Calculated properties

| Crystal | Space group | Case | expt. | Method | Remark | Result |
|---|---|---|---|---|---|---|
| MgZn₅Se₃Te₃ | P3m1 | - | - | DFT-PBEsol | - | direction-averaged hole mass m_h (harmonic mean) 0.241 m_0; Voigt–Reuss–Hill shear modulus 21.86 GPa; Young's modulus (Voigt–Reuss–Hill average) 57.65 GPa; single-crystal elastic constant C11 85.39 GPa; single-crystal elastic constant C12 40.21 GPa |
| NaLiC₂ | Imm2 | under biaxial strain of +3% in the (010) plane | - | PBE+D4 | - | direction-averaged hole mass m_h (harmonic mean) 1.724 m_0; strain energy E_s 3.907 meV/atom; average in-plane stress (σ_xx + σ_yy)/2 (tensile > 0) 1.254 GPa |
| LiSbO₃ | R3̄ | same cell size and shape as LiBiO₃ | - | DFT-PBEsol | - | direction-averaged hole mass m_h (harmonic mean) 3.829 m_0 |
| SrIn₂Se₄ | Cccm | - | - | vdW-DF-cx | - | direction-averaged hole mass m_h (harmonic mean) 0.640 m_0 |
| SnGeSSe | Pm | under biaxial strain of +1% in the (001) plane | - | DFT-PBEsol | - | direction-averaged hole mass m_h (harmonic mean) 0.471 m_0 |
| galena (PbS) | - | at 3 GPa | PbS (Fm-3m) at ambient pressure: hole mass 0.1 m_e | AM05 | doubtful: the gap is so narrow that the bands may be inverted | direction-averaged hole mass m_h (harmonic mean) 0.094 m_0 |
| Zn₂SeTe | Pm | - | - | DFT-PBEsol | - | direction-averaged hole mass m_h (harmonic mean) 0.196 m_0 |
| Mo₄S₃Se₄Te | P3m1 | - | - | GFN1-xTB (tight binding) | doubtful: it relaxed to a cell whose proportions differ from the given one's by over 8% | direction-averaged hole mass m_h (harmonic mean) 1.191 m_0; Voigt–Reuss–Hill shear modulus 25.59 GPa; Young's modulus (Voigt–Reuss–Hill average) 65.85 GPa; single-crystal elastic constant C11 136.9 GPa; single-crystal elastic constant C12 25.26 GPa |
| Pb₂TiHfO₆ | P4/mmm | - | - | DFT-PBE | doubtful | direction-averaged hole mass m_h (harmonic mean) 0.463 m_0 |
| tetragonal Ruddlesden-Popper Sr₃Hf₂O₇ | I4/mmm | at 4.5 GPa | - | DFT-PBEsol | - | direction-averaged hole mass m_h (harmonic mean) 1.330 m_0 |
| Sn₂Si₃C₅ | R3m | under biaxial strain of +3% in the (101̄0) plane | - | DFT-PBEsol | - | direction-averaged hole mass m_h (harmonic mean) 0.442 m_0; strain energy E_s 27.53 meV/atom; average in-plane stress (σ_xx + σ_yy)/2 (tensile > 0) 11.30 GPa |
| SiO₂ | P6₂22 | - | - | rev-vdW-DF2 | doubtful | direction-averaged hole mass m_h (harmonic mean) 2.779 m_0 |
| Cs₂Ba₂Cl₅Br | Cmmm | - | - | DFT (LDA) | doubtful | direction-averaged hole mass m_h (harmonic mean) 2.485 m_0 |
| MgZn₆O₇ | C2/m | - | - | DFT (r2SCAN) | doubtful | direction-averaged hole mass m_h (harmonic mean) 0.889 m_0 |
| MgZn₄O₅ | I4̄m2 | at 2.5 GPa | - | SCAN | - | direction-averaged hole mass m_h (harmonic mean) 0.758 m_0 |
| Ag₄SSe | Amm2 | - | - | DFT-PBE | - | direction-averaged hole mass m_h (harmonic mean) 0.396 m_0; Voigt–Reuss–Hill shear modulus 7.81 GPa; Young's modulus (Voigt–Reuss–Hill average) 21.17 GPa; VRH Poisson's ratio 0.356; longitudinal acoustic velocity (polycrystalline average) 2.345 km s⁻¹ |
| CsCl-type CsAu | - | -2.4% [001] uniaxial strain | - | DFT-PBE | - | direction-averaged hole mass m_h (harmonic mean) 0.222 m_0; strain energy E_s 1.204 meV/atom; axial stress under uniaxial loading (tensile positive) -0.381 GPa |
| SnGeO₄ | Cmmm | - | - | WC | - | direction-averaged hole mass m_h (harmonic mean) 1.424 m_0 |
| InAl₂GaSe₆ | - | free-standing 2D crystal | - | DFT-PBE | - | direction-averaged hole mass m_h (harmonic mean) 0.503 m_0 |
| MgHgS2 | R3m | - | - | GLLB-SC | - | direction-averaged hole mass m_h (harmonic mean) 0.409 m_0 |
| Mg₂PI | P3m1 | - | - | SCAN | - | direction-averaged hole mass m_h (harmonic mean) 0.451 m_0 |
| Ge₂As₂Te₅ | P3̄m1 | - | - | rev-vdW-DF2 | doubtful: the gap is so narrow that the bands may be inverted | direction-averaged hole mass m_h (harmonic mean) 0.061 m_0 |
| LiBaTiNbO₆ | F4̄3m | - | - | DFT-PBEsol | doubtful | direction-averaged hole mass m_h (harmonic mean) 1.429 m_0 |
| SnPO₃ | C2/m | - | - | rev-vdW-DF2 | - | direction-averaged hole mass m_h (harmonic mean) 1.316 m_0 |